{"formula": "Ga2Zr7N7", "sg": "No. 129", "xc": "LDA", "modulus of rigidity [GPa]": 116, "Young's modulus [GPa]": 291}
{"formula": "CaGaI3", "sg": "Pnma", "xc": "r²SCAN", "modulus of rigidity [GPa]": 5, "Young's modulus [GPa]": 13}
{"formula": "Mn2Ge3O8", "sg": "P4332", "xc": "HSE06", "magnetic moment [Bohr magnetons per atom]": 0.0}
{"formula": "Mg13Al16", "sg": "No. 217", "xc": "r²SCAN", "heat of formation [eV atom⁻¹]": 0.0}
{"formula": "YMgAlSiO6", "sg": "Ibca", "xc": "r²SCAN", "heat of formation [eV atom⁻¹]": -3.3}
{"formula": "Nb6CuTe", "sg": "Pm-3", "xc": "r²SCAN", "heat of formation [eV atom⁻¹]": 0.0}
{"formula": "Ti3Al5", "sg": "C2/m", "xc": "r²SCAN", "modulus of rigidity [GPa]": 82, "Young's modulus [GPa]": 200}
{"formula": "ordered In0.5Ga0.5AlO3", "sg": "No. 15", "xc": "HSE06", "computed Eg (direct) [eV]": 3.54}
{"formula": "Ba6Ca2La6AgW6O36", "sg": "No. 2", "xc": "r²SCAN+U+rVV10", "mean atomic volume [Å³/atom]": 14}
{"formula": "KSc4Zr6C9F2", "sg": "No. 166", "xc": "r²SCAN+rVV10", "mass density [g/cm^3]": 5.16, "ΔE vs. competing phases [meV per atom]": 67, "cohesive energy Ec [eV atom⁻¹]": 6.93, "density of states at the Fermi level [per eV per atom]": 0.14}
{"formula": "Ca3Au2Ga9", "sg": "Immm", "xc": "r²SCAN", "mean atomic volume [Å³/atom]": 19}
{"formula": "ordered BeGe0.5Si0.5As2", "sg": "No. 7", "xc": "HSE06", "magnetic moment [Bohr magnetons per atom]": 0.0}
{"formula": "tricadmium silicate", "sg": "No. 129", "xc": "r²SCAN", "modulus of rigidity [GPa]": 45, "Young's modulus [GPa]": 121}
{"formula": "zinc-blende mercury telluride", "xc": "LDA", "heat of formation [eV atom⁻¹]": -0.1, "expt.": "formation enthalpy -32.2 kJ/mol (cubic, 298 K)"}
{"formula": "ScZr2N3", "sg": "No. 164", "case": "(10-12) face", "xc": "r²SCAN", "electron work function [eV]": 2.0}
{"formula": "MoRe2Al", "sg": "No. 225", "case": "(221) face", "xc": "r²SCAN", "electron work function [eV]": 4.4}
{"formula": "InAlI3", "sg": "No. 14", "xc": "r²SCAN", "mean atomic volume [Å³/atom]": 42}
{"formula": "Sr6Bi3O", "sg": "No. 42", "xc": "r²SCAN", "mass density [g/cm^3]": 5.66, "ΔE vs. competing phases [meV per atom]": 8, "cohesive energy Ec [eV atom⁻¹]": 3.52}
{"formula": "K8HC13O(OH)7", "sg": "No. 2", "xc": "r²SCAN+rVV10", "computed band gap Eg [eV]": 0.1}
{"formula": "Ba4PtO6", "sg": "R-3c", "xc": "r²SCAN", "modulus of rigidity [GPa]": 39, "Young's modulus [GPa]": 102}
{"formula": "Sc5Zr2B13", "sg": "No. 6", "xc": "r²SCAN", "bulk modulus K [GPa]": 185}
{"formula": "TlInSe2", "sg": "R-3m", "case": "(0001) surface", "xc": "r²SCAN+rVV10", "E_surf [J m-2]": 0.3}
{"formula": "Ba3(O2)4", "sg": "Pmmm", "xc": "r²SCAN", "mass density [g/cm^3]": 4.81, "ΔE vs. competing phases [meV per atom]": 42, "cohesive energy Ec [eV atom⁻¹]": 4.29}
{"formula": "K3SiF7", "sg": "No. 127", "xc": "r²SCAN", "modulus of rigidity [GPa]": 18, "Young's modulus [GPa]": 47}